Simulation summary

Crystal; Space group; Case; Theory; Remark; Ionization energy [eV]
Ir2O2F3; -; (001) film, about 11 Å thick (on the ordered crystal's own axes), with Br for the outermost F; HSE06 hybrid DFT; doubtful; 6.9
Al3PAs2; I-4m2; (100) surface, 6.0 Å film; TASK; -; 5.7
(100) InAl4As3Sb2 surface; #5; 9.4 Å film; HSEsol; -; 5.4
(010) WSi3C4 surface; #8; 4.6 Å film; HSE06 hybrid DFT; doubtful: this k-mesh is coarse for a metal; 5.1
ZrTiSe4; #12; sheet, 2 layers; mBEEF; -; 5.9
(11-20) Al2NP surface; #160; 5.2 Å film; DFT (PBEsol); -; 5.2
(101) GeSi2 surface; #141; 15.2 Å film, hydrogen-capped; HSE12s; -; 4.9
CuGeSiP3; -; (010) film, about 8 Å thick (on the ordered crystal's own axes); r2SCAN meta-GGA; -; 5.3
La2GeI2; -; sheet; DFT (PBEsol); -; 4.8
(11-20) Cs4HgP2 surface; #166; 12.2 Å film; HSE06 hybrid DFT; -; 2.4
(11-20) K4NaAt5 surface; #166; 10.0 Å film; r2SCAN+rVV10; -; 5.4
(11-20) RbAlSbH surface; #160; 8.7 Å film; TASK; -; 3.7
(11-20) CsCaSbBr6 surface; #149; 14.7 Å film; r2SCAN meta-GGA; -; 6.7
Ba4SiCl4; C2/m; (001) surface, 9.7 Å film; r2SCAN+D3(BJ)-ATM; -; 2.7
SnWMoS6; Cm; sheet, 2 layers; DFT-LDA; -; 5.6
(10-10) In2AlAs3 surface; #186; 10.9 Å film; DFT-LDA; -; 5.1
Sn3S4Se2; R3; sheet, 1 layer; rVV10; doubtful; 6.4
ZnAlSbTe; R3m; (11-20) surface, 8.7 Å film; HSE12; -; 5.6
Pd2Se3; -; Se_Pd⁰ defect in a sheet, 20-atom cell; DFT (PBEsol); -; 4.5
(100) CaC2-type BaO2 surface; -; 3.8 Å film; HSE12; -; 5.3
Mn3PtS8; R-3m; sheet, 1 layer; rVV10; -; 6.1
GaTaO4; Pbcn; (010) surface, 5.8 Å film; r2SCAN meta-GGA; -; 7.8
(001) LiCaAs surface; #129; 13.7 Å film; DFT-LDA; -; 2.9
(010) Ba2AlSiP surface; #11; 17.3 Å film; DFT-LDA; -; 3.1
(010) Sn2Ge3SeTe4 surface; #44; 12.0 Å film; DFT (PBEsol); -; 3.9
(001) CsVSe2 surface; #15; 8.0 Å film; HSE06 hybrid DFT; -; 5.1
NbSe2Cl2; #2; sheet, 2 layers; HSE12s; -; 5.9
(11-20) AlSiCN surface; #156; 9.3 Å film; WC; -; 5.3
AlNbO4; C2/c; (010) surface, 10.1 Å film; r2SCAN meta-GGA; -; 7.2
(001) TiSnS4 surface; #14; 12.2 Å film; DFT (PBEsol); -; 5.4
(100) NaAuSe2 surface; #14; 13.6 Å film; HSE12s+SOC; -; 5.8
BaMgAsF; -; (100) film, about 11 Å thick (on the ordered crystal's own axes), with Bi for the outermost As; HLE16; -; 3.8